r2SCAN predicts that an O atom (bonded to 1 In and 2 Ga; to 2 Ga and 1 Zn without the defect; 2.51 Å from the defect) at an O vacancy (charge +2; the missing O was bonded to 1 In and 2 Ga; nearest metals Ga at 2.1 Å, In at 2.1 Å, Ga at 2.6 Å, Ga at 3.0 Å and In at 3.5 Å) in a-InGaZnO (In:Ga:Zn = 1:4:1) (remark: not checked against measurements; a learned potential made the glass; without the cell's charged background, about 0.2 eV higher per unit of positive charge; with the core hole its sign may differ) has an initial-state chemical shift of the O 1s binding energy from its mean in the defect-free film of 0.16 eV and an initial-state oxygen 1s core-electron binding energy minus that of the same atom without the defect of 0.18 eV.
r2SCAN gives an O atom (bonded to 4 Zn; 3.77 Å from the defect) at an O vacancy (charge +2; the missing O was bonded to 4 Zn; nearest metals Zn at 2.0 Å, Zn at 2.2 Å, Zn at 2.6 Å, Zn at 2.9 Å and Zn at 3.3 Å) in amorphous gallium-zinc oxide (1:5 Ga:Zn) (remark: not checked against measurements; a learned potential made the glass; without the cell's charged background, about 0.2 eV higher per unit of positive charge; with the core hole its sign may differ) an initial-state chemical shift of the O 1s binding energy from its mean in the defect-free film of 0.10 eV and an initial-state oxygen 1s core-electron binding energy minus that of the same atom without the defect of 0.19 eV.
r2SCAN predicts that an O atom (bonded to 2 Ga and 1 Zn; 3.37 Å from the defect) at interstitial H (charge -1; as a hydroxyl; nearest metals Ga at 2.3 Å, Zn at 2.4 Å, Zn at 2.5 Å, Zn at 2.6 Å and In at 2.6 Å) in a-InGaZnO4 cooled at a rate of 3 × 10¹² K/s (remark: not checked against measurements; a learned potential made the glass; it may ionize in a larger cell; metals trap two of the electrons, and in HSE06 such forms are almost never as stable as charge +1; without the cell's charged background, about 0.2 eV higher per unit of positive charge; with the core hole its sign may differ) has an initial-state chemical shift of the O 1s binding energy from its mean in the defect-free film of 0.28 eV and an initial-state oxygen 1s core-electron binding energy minus that of the same atom without the defect of 0.18 eV.
r2SCAN predicts that an O atom (bonded to 2 In and 1 Zn; 2.97 Å from the defect) at interstitial H (charge +1; as a hydroxyl; nearest metals Zn at 2.5 Å, In at 2.6 Å, In at 2.7 Å, Zn at 2.9 Å and In at 3.1 Å) in a-InGaZnO (In:Ga:Zn = 2:1:2) (remark: not checked against measurements; a learned potential made the glass; without the cell's charged background, about 0.2 eV higher per unit of positive charge; with the core hole its sign may differ) has an initial-state chemical shift of the O 1s binding energy from its mean in the defect-free film of -0.56 eV and an initial-state oxygen 1s core-electron binding energy minus that of the same atom without the defect of -0.23 eV.
r2SCAN gives an O vacancy (charge +2) in amorphous Ga2O3 (remark: not checked against measurements; a learned potential made the glass; without the cell's charged background, about 0.2 eV higher per unit of positive charge; with the core hole its sign may differ; some sites aren't minima in HSE06; some sites include a lasting rearrangement of the glass) an initial-state O 1s core-level shift (CLS) in binding energy versus the same atoms in the pristine host, averaged first over O within a 4 Å radius of the defect and then over 39 defect sites of 0.25 eV, an O 1s core-level shift ΔEB in the initial-state approximation, averaged over all O within 4 Å of the defect and referenced to those atoms without the defect (lowest value among 39 sites) of -0.11 eV and a maximum over 39 defect sites of the mean initial-state O 1s core-level binding-energy shift of O atoms within 4 Å of the defect, relative to the same atoms without the defect of 0.64 eV.
r2SCAN predicts that an O atom (bonded to 2 Ga and 1 Zn; 3.99 Å from the defect) at interstitial H (charge +1; as a hydroxyl; nearest metals Ga at 2.3 Å, Ga at 2.4 Å, Ga at 2.6 Å, Zn at 2.6 Å and Ga at 3.1 Å) in amorphous gallium-zinc oxide (5:1 Ga:Zn) (remark: not checked against measurements; a learned potential made the glass; without the cell's charged background, about 0.2 eV higher per unit of positive charge; with the core hole its sign may differ) has an initial-state chemical shift of the O 1s binding energy from its mean in the defect-free film of 0.05 eV and an initial-state oxygen 1s core-electron binding energy minus that of the same atom without the defect of 0.02 eV.
r2SCAN gives an O atom (bonded to 2 In and 1 Ga; 2.56 Å from the defect) at an O vacancy with one H 3.4 Å away (charge -1; as H on metal; the missing O was bonded to 3 In and 1 Ga; the metals nearest to the vacant site are In at 1.5 Å, In at 2.0 Å, Ga at 2.2 Å, In at 3.3 Å and Ga at 3.6 Å) in amorphous indium-gallium oxide (1:1 In:Ga) (remark: not checked against measurements; a learned potential made the glass; metals trap two of the electrons, and in HSE06 such forms are almost never as stable as charge +1; without the cell's charged background, about 0.2 eV higher per unit of positive charge; with the core hole its sign may differ) an initial-state chemical shift of the O 1s binding energy from its mean in the defect-free film of -0.06 eV and an initial-state oxygen 1s core-electron binding energy minus that of the same atom without the defect of 0.11 eV.
r2SCAN predicts that an O atom (bonded to 3 Ga; 2.67 Å from the defect) at an O vacancy holding two H (charge 0; as two H on metals; the missing O was bonded to 2 Ga and 1 Zn; nearest metals Ga at 1.8 Å, Ga at 2.1 Å, Zn at 2.1 Å, Ga at 3.5 Å and Zn at 3.7 Å) in amorphous gallium-zinc oxide (1:1 Ga:Zn) (remark: not checked against measurements; a learned potential made the glass; with the core hole its sign may differ) has an initial-state chemical shift of the O 1s binding energy from its mean in the defect-free film of 0.20 eV and an initial-state oxygen 1s core-electron binding energy minus that of the same atom without the defect of 0.15 eV.
r2SCAN gives an O atom (bonded to 2 In and 2 Ga; 2.86 Å from the defect) at an O vacancy with one H 4.1 Å away (charge -1; as H on metal; the missing O was bonded to 3 In and 1 Ga; the metals nearest to the vacant site are In at 1.6 Å, In at 1.7 Å, In at 2.5 Å, In at 3.3 Å and In at 3.4 Å) in a-InGaZnO (In:Ga:Zn = 4:1:1) (remark: not checked against measurements; a learned potential made the glass; it may ionize in a larger cell; metals trap two of the electrons, and in HSE06 such forms are almost never as stable as charge +1; without the cell's charged background, about 0.2 eV higher per unit of positive charge; with the core hole its sign may differ) an initial-state chemical shift of the O 1s binding energy from its mean in the defect-free film of 0.23 eV and an initial-state oxygen 1s core-electron binding energy minus that of the same atom without the defect of -0.11 eV.
r2SCAN predicts that an O atom (bonded to 3 In; 2.89 Å from the defect) at an O vacancy (charge 0; the missing O was bonded to 3 In; nearest metals In at 1.3 Å, In at 1.7 Å, In at 3.4 Å, Zn at 3.5 Å and In at 3.5 Å) in amorphous In-Zn oxide (In:Zn = 2:1) (remark: not checked against measurements; a learned potential made the glass; the structure isn't a minimum in HSE06; it may ionize in a larger cell; includes a lasting rearrangement of the glass; with the core hole its sign may differ) has an initial-state chemical shift of the O 1s binding energy from its mean in the defect-free film of 0.10 eV and an initial-state oxygen 1s core-electron binding energy minus that of the same atom without the defect of -0.01 eV.
r2SCAN gives an O atom (bonded to 1 In and 2 Ga; 3.32 Å from the defect) at interstitial H (charge -1; as a hydroxyl; nearest metals In at 2.6 Å, In at 2.6 Å, Ga at 2.7 Å, Ga at 2.8 Å and Ga at 3.0 Å) in amorphous In-Ga-Zn oxide (In:Ga:Zn = 1:2:1) (remark: not checked against measurements; a learned potential made the glass; metals trap two of the electrons, and in HSE06 such forms are almost never as stable as charge +1; includes a lasting rearrangement of the glass; without the cell's charged background, about 0.2 eV higher per unit of positive charge; with the core hole its sign may differ) an initial-state chemical shift of the O 1s binding energy from its mean in the defect-free film of -0.28 eV and an initial-state oxygen 1s core-electron binding energy minus that of the same atom without the defect of -0.12 eV.
r2SCAN gives an O atom (bonded to 1 In, 1 Ga and 1 Zn; 2.70 Å from the defect) at an O vacancy holding one H (charge -1; as H on metal; the missing O was bonded to 2 In and 1 Ga; nearest metals In at 1.6 Å, Ga at 2.4 Å, In at 2.4 Å, Ga at 2.8 Å and Zn at 3.1 Å) in a-InGaZnO (In:Ga:Zn = 2:3:1) (remark: not checked against measurements; a learned potential made the glass; metals trap two of the electrons, and in HSE06 such forms are almost never as stable as charge +1; without the cell's charged background, about 0.2 eV higher per unit of positive charge; with the core hole its sign may differ) an initial-state chemical shift of the O 1s binding energy from its mean in the defect-free film of -0.20 eV and an initial-state oxygen 1s core-electron binding energy minus that of the same atom without the defect of 0.15 eV.
r2SCAN predicts that an O atom (bonded to 1 In and 2 Ga; 3.04 Å from the defect) at two interstitial H from a split H2 (charge 0; as one H on metal and a hydroxyl; the metals nearest to either H are Zn at 1.6 Å, Zn at 1.9 Å, Ga at 2.3 Å, Zn at 2.5 Å and In at 2.7 Å) in a-InGaZnO (In:Ga:Zn = 3:1:2) (remark: not checked against measurements; a learned potential made the glass; includes a lasting rearrangement of the glass; with the core hole its sign may differ) has an initial-state chemical shift of the O 1s binding energy from its mean in the defect-free film of 0.28 eV and an initial-state oxygen 1s core-electron binding energy minus that of the same atom without the defect of 0.17 eV.
r2SCAN predicts that an O atom (bonded to 3 In and 1 Zn; 3.23 Å from the defect) at interstitial H (charge -1; as a hydroxyl; nearest metals Zn at 2.3 Å, Zn at 2.6 Å, In at 2.7 Å, In at 2.7 Å and In at 3.0 Å) in amorphous indium-zinc oxide (5:1 In:Zn) (remark: not checked against measurements; a learned potential made the glass; it may ionize in a larger cell; metals trap two of the electrons, and in HSE06 such forms are almost never as stable as charge +1; includes a lasting rearrangement of the glass; without the cell's charged background, about 0.2 eV higher per unit of positive charge; with the core hole its sign may differ) has an initial-state chemical shift of the O 1s binding energy from its mean in the defect-free film of -0.13 eV and an initial-state oxygen 1s core-electron binding energy minus that of the same atom without the defect of 0.07 eV.
r2SCAN gives an O atom (bonded to 2 In and 2 Ga; 3.31 Å from the defect) at an O vacancy (charge 0; the missing O was bonded to 1 In and 2 Ga; nearest metals In at 1.5 Å, Ga at 1.9 Å, In at 3.2 Å, Ga at 3.2 Å and Ga at 3.4 Å) in amorphous indium-gallium oxide (2:1 In:Ga) (remark: not checked against measurements; a learned potential made the glass; includes a lasting rearrangement of the glass; with the core hole its sign may differ) an initial-state chemical shift of the O 1s binding energy from its mean in the defect-free film of -0.32 eV and an initial-state oxygen 1s core-electron binding energy minus that of the same atom without the defect of -0.20 eV.
r2SCAN gives an O atom (bonded to 2 In and 1 Ga; 3.50 Å from the defect) at interstitial H (charge -1; as a hydroxyl; nearest metals Ga at 2.4 Å, Ga at 2.4 Å, In at 3.0 Å, In at 3.0 Å and Zn at 3.3 Å) in a-InGaZnO (In:Ga:Zn = 3:1:1) (remark: not checked against measurements; a learned potential made the glass; metals trap two of the electrons, and in HSE06 such forms are almost never as stable as charge +1; includes a lasting rearrangement of the glass; without the cell's charged background, about 0.2 eV higher per unit of positive charge; with the core hole its sign may differ) an initial-state chemical shift of the O 1s binding energy from its mean in the defect-free film of -0.06 eV and an initial-state oxygen 1s core-electron binding energy minus that of the same atom without the defect of -0.27 eV.
r2SCAN gives an O atom (of a hydroxyl; neighbours In at 2.12 Å (which has 5 O), In at 2.19 Å (6 O); H at 0.988 Å; 0.99 Å from the defect) at interstitial H (charge +1; as a hydroxyl; nearest metals In at 2.5 Å, In at 2.6 Å, In at 2.7 Å, In at 2.8 Å and In at 3.0 Å) in amorphous In2O3 (remark: not checked against measurements; a learned potential made the glass; without the cell's charged background, about 0.2 eV higher per unit of positive charge; with the core hole its sign may differ) an initial-state chemical shift of the O 1s binding energy from its mean in the defect-free film of 0.63 eV and an initial-state oxygen 1s core-electron binding energy minus that of the same atom without the defect of 1.40 eV.
r2SCAN predicts that an O atom (neighbours Ga at 1.83 Å (which has 3 O), Ga at 1.90 Å (4 O), In at 2.15 Å (5 O); 3.0 Å from the defect) at an O vacancy holding one H (charge +1; as H on metal; the missing O was bonded to 3 Ga; nearest metals Ga at 1.9 Å, Ga at 2.2 Å, Ga at 2.5 Å, Ga at 3.4 Å and Ga at 3.4 Å) in amorphous indium-gallium oxide (1:5 In:Ga) (remark: not checked against measurements; a learned potential made the glass; includes a lasting rearrangement of the glass; without the cell's charged background, about 0.2 eV higher per unit of positive charge; with the core hole its sign may differ) has an initial-state chemical shift of the O 1s binding energy from its mean in the defect-free film of -0.19 eV and an initial-state oxygen 1s core-electron binding energy minus that of the same atom without the defect of 0.66 eV.
r2SCAN gives an O atom (bonded to 2 In and 2 Zn; 2.92 Å from the defect) at interstitial H (charge -1; as H on metal; nearest metals Zn at 1.6 Å, Zn at 1.7 Å, Ga at 3.0 Å, Ga at 3.1 Å and Zn at 3.6 Å) in a-InGaZnO (In:Ga:Zn = 1:1:4) (remark: not checked against measurements; a learned potential made the glass; usually not the lowest form at this charge; without the cell's charged background, about 0.2 eV higher per unit of positive charge; with the core hole its sign may differ) an initial-state chemical shift of the O 1s binding energy from its mean in the defect-free film of 0.11 eV and an initial-state oxygen 1s core-electron binding energy minus that of the same atom without the defect of -0.01 eV.
r2SCAN gives an O atom (bonded to 2 Ga and 2 Zn; 3.33 Å from the defect) at interstitial H (charge -1; as a hydroxyl; nearest metals Zn at 2.4 Å, Ga at 2.4 Å, Ga at 2.4 Å, Zn at 2.5 Å and Ga at 2.6 Å) in amorphous gallium-zinc oxide (2:1 Ga:Zn) (remark: not checked against measurements; a learned potential made the glass; metals trap two of the electrons; includes a lasting rearrangement of the glass; without the cell's charged background, about 0.2 eV higher per unit of positive charge; with the core hole its sign may differ) an initial-state chemical shift of the O 1s binding energy from its mean in the defect-free film of 0.37 eV and an initial-state oxygen 1s core-electron binding energy minus that of the same atom without the defect of 0.10 eV.
r2SCAN gives an O atom (bonded to 2 In and 2 Ga; 2.83 Å from the defect) at interstitial H (charge -1; as H on metal; nearest metals Ga at 1.7 Å, In at 2.3 Å, Ga at 2.9 Å, Ga at 3.2 Å and In at 3.3 Å) in amorphous indium-gallium oxide (3:1 In:Ga) (remark: not checked against measurements; a learned potential made the glass; usually not the lowest form at this charge; without the cell's charged background, about 0.2 eV higher per unit of positive charge; with the core hole its sign may differ) an initial-state chemical shift of the O 1s binding energy from its mean in the defect-free film of 0.62 eV and an initial-state oxygen 1s core-electron binding energy minus that of the same atom without the defect of 0.14 eV.
r2SCAN gives an O atom (bonded to 2 In and 2 Zn; 3.26 Å from the defect) at an O vacancy holding one H (charge -1; as H on metal; the missing O was bonded to 1 In and 2 Zn; nearest metals Zn at 1.9 Å, Zn at 2.0 Å, In at 2.4 Å, In at 2.7 Å and Zn at 2.8 Å) in amorphous In-Ga-Zn oxide (In:Ga:Zn = 5:1:6) (remark: not checked against measurements; a learned potential made the glass; metals trap two of the electrons, and in HSE06 such forms are almost never as stable as charge +1; without the cell's charged background, about 0.2 eV higher per unit of positive charge; with the core hole its sign may differ) an initial-state chemical shift of the O 1s binding energy from its mean in the defect-free film of 0.31 eV and an initial-state oxygen 1s core-electron binding energy minus that of the same atom without the defect of -0.02 eV.
r2SCAN predicts that an O atom (bonded to 1 Ga and 2 Zn; 2.67 Å from the defect) at an O vacancy (charge +2; the missing O was bonded to 1 Ga and 3 Zn; nearest metals Ga at 2.1 Å, Zn at 2.3 Å, Zn at 2.4 Å, Zn at 2.5 Å and Zn at 3.2 Å) in amorphous Ga-Zn oxide (Ga:Zn = 1:2) (remark: not checked against measurements; a learned potential made the glass; without the cell's charged background, about 0.2 eV higher per unit of positive charge; with the core hole its sign may differ) has an initial-state chemical shift of the O 1s binding energy from its mean in the defect-free film of -0.06 eV and an initial-state oxygen 1s core-electron binding energy minus that of the same atom without the defect of 0.36 eV.
r2SCAN gives an O atom (bonded to 1 In and 2 Zn; 2.93 Å from the defect) at an O vacancy holding two H (charge 0; as two H on metals; the missing O was bonded to 4 Zn; nearest metals Zn at 1.8 Å, Zn at 2.1 Å, Zn at 2.4 Å, Zn at 2.8 Å and Ga at 3.4 Å) in a-InGaZnO (In:Ga:Zn = 1:3:6) (remark: not checked against measurements; a learned potential made the glass; with the core hole its sign may differ) an initial-state chemical shift of the O 1s binding energy from its mean in the defect-free film of -0.48 eV and an initial-state oxygen 1s core-electron binding energy minus that of the same atom without the defect of 0.18 eV.
r2SCAN gives an O atom (bonded to 1 In, 1 Ga and 2 Zn; 2.65 Å from the defect) at an O vacancy (charge 0; the missing O was bonded to 2 In and 2 Zn; nearest metals Zn at 1.5 Å, In at 1.9 Å, In at 2.0 Å, Zn at 2.9 Å and Zn at 3.5 Å) in a-InGaZnO (In:Ga:Zn = 5:1:3) (remark: not checked against measurements; a learned potential made the glass; the structure isn't a minimum in HSE06; with the core hole its sign may differ) an initial-state chemical shift of the O 1s binding energy from its mean in the defect-free film of 0.00 eV and an initial-state oxygen 1s core-electron binding energy minus that of the same atom without the defect of -0.02 eV.
r2SCAN gives an O atom (neighbours Zn at 1.90 Å (which has 4 O), Zn at 1.95 Å (4 O), In at 2.20 Å (5 O), In at 2.32 Å (6 O); 2.52 Å from the defect) at an O vacancy with one H 3.4 Å away (charge -1; as H on metal; the missing O was bonded to 1 In, 1 Ga and 2 Zn; the metals nearest to the vacant site are In at 1.4 Å, In at 2.1 Å, In at 2.1 Å, Zn at 3.0 Å and Ga at 3.4 Å) in amorphous In-Ga-Zn oxide (In:Ga:Zn = 4:2:3) (remark: not checked against measurements; a learned potential made the glass; metals trap two of the electrons, and in HSE06 such forms are almost never as stable as charge +1; without the cell's charged background, about 0.2 eV higher per unit of positive charge; with the core hole its sign may differ) an initial-state chemical shift of the O 1s binding energy from its mean in the defect-free film of -0.28 eV and an initial-state oxygen 1s core-electron binding energy minus that of the same atom without the defect of -0.61 eV.
r2SCAN predicts that an O atom (bonded to 2 Ga and 1 Zn; 2.90 Å from the defect) at an O vacancy (charge 0; the missing O was bonded to 2 Ga and 1 Zn; nearest metals Ga at 1.5 Å, Ga at 1.5 Å, Zn at 2.0 Å, Ga at 2.9 Å and Zn at 3.5 Å) in a-InGaZnO (In:Ga:Zn = 1:3:2) (remark: not checked against measurements; a learned potential made the glass; with the core hole its sign may differ) has an initial-state chemical shift of the O 1s binding energy from its mean in the defect-free film of 0.08 eV and an initial-state oxygen 1s core-electron binding energy minus that of the same atom without the defect of 0.12 eV.
r2SCAN gives an O atom (bonded to 3 In; 2.80 Å from the defect) at an O vacancy holding two H (charge +2; as one H on metal and a hydroxyl; the missing O was bonded to 1 In, 2 Ga and 1 Zn; nearest metals Ga at 1.7 Å, Zn at 2.0 Å, In at 2.2 Å, Ga at 2.9 Å and In at 3.8 Å) in a-InGaZnO (In:Ga:Zn = 2:1:1) (remark: not checked against measurements; a learned potential made the glass; without the cell's charged background, about 0.2 eV higher per unit of positive charge; with the core hole its sign may differ) an initial-state chemical shift of the O 1s binding energy from its mean in the defect-free film of 0.17 eV and an initial-state oxygen 1s core-electron binding energy minus that of the same atom without the defect of 0.27 eV.
r2SCAN predicts that an O atom (bonded to 3 In; to 3 In and 1 Ga without the defect; 2.59 Å from the defect) at interstitial H (charge -1; as a hydroxyl; nearest metals Ga at 2.3 Å, In at 2.5 Å, In at 2.5 Å, In at 2.8 Å and Ga at 3.1 Å) in amorphous In-Ga oxide (In:Ga = 1:2) (remark: not checked against measurements; a learned potential made the glass; metals trap two of the electrons, and in HSE06 such forms are almost never as stable as charge +1; includes a lasting rearrangement of the glass; without the cell's charged background, about 0.2 eV higher per unit of positive charge; with the core hole its sign may differ) has an initial-state chemical shift of the O 1s binding energy from its mean in the defect-free film of -0.64 eV and an initial-state oxygen 1s core-electron binding energy minus that of the same atom without the defect of -1.08 eV.
r2SCAN predicts that an O atom (neighbours Zn at 2.00 Å (which has 4 O), Zn at 2.00 Å (3 O), Zn at 2.14 Å (4 O), In at 2.22 Å (6 O); 3.25 Å from the defect) at an O vacancy (charge 0; the missing O was bonded to 4 Zn; nearest metals Zn at 1.6 Å, Zn at 1.8 Å, Zn at 1.8 Å, Zn at 2.2 Å and Zn at 2.7 Å) in amorphous In-Zn oxide (In:Zn = 1:5) (remark: not checked against measurements; a learned potential made the glass; it may ionize in a larger cell; with the core hole its sign may differ) has an initial-state chemical shift of the O 1s binding energy from its mean in the defect-free film of -0.05 eV and an initial-state oxygen 1s core-electron binding energy minus that of the same atom without the defect of 0.26 eV.
r2SCAN predicts that an O atom (bonded to 1 In and 3 Zn; 2.41 Å from the defect) at an O vacancy with one H 3.2 Å away (charge -1; as H on metal; the missing O was bonded to 4 Zn; the metals nearest to the vacant site are Zn at 1.5 Å, Zn at 1.6 Å, Zn at 2.0 Å, Zn at 2.7 Å and Zn at 3.2 Å) in amorphous indium-zinc oxide (1:3 In:Zn) (remark: not checked against measurements; a learned potential made the glass; it may ionize in a larger cell; metals trap two of the electrons, and in HSE06 such forms are almost never as stable as charge +1; without the cell's charged background, about 0.2 eV higher per unit of positive charge; with the core hole its sign may differ) has an initial-state chemical shift of the O 1s binding energy from its mean in the defect-free film of -0.07 eV and an initial-state oxygen 1s core-electron binding energy minus that of the same atom without the defect of 0.06 eV.
r2SCAN gives an O atom (bonded to 1 In, 1 Ga and 1 Zn; 1.99 Å from the defect) at interstitial H (charge -1; as a hydroxyl; nearest metals Zn at 2.4 Å, Zn at 2.4 Å, Zn at 2.5 Å, Zn at 2.8 Å and In at 2.9 Å) in a-InGaZnO (In:Ga:Zn = 1:1:2) (remark: not checked against measurements; a learned potential made the glass; it may ionize in a larger cell; metals trap two of the electrons, and in HSE06 such forms are almost never as stable as charge +1; includes a lasting rearrangement of the glass; without the cell's charged background, about 0.2 eV higher per unit of positive charge; with the core hole its sign may differ) an initial-state chemical shift of the O 1s binding energy from its mean in the defect-free film of -0.28 eV and an initial-state oxygen 1s core-electron binding energy minus that of the same atom without the defect of -0.05 eV.